{"formula": "Ba2CaSr3F6", "sg": "C2/m, no. 12", "xc": "rev-vdW-DF2", "remark": "doubtful: it includes the strain energy of another functional's geometry", "energy of mixing ΔE_mix (reference states: BaSrF2 and CaSrF2, both in space group R-3m) [meV/atom]": 4.151}